Calculated properties

Sc(BH4)3 (Fm-3c) / HSE06 / computed band gap Eg: 4.93 eV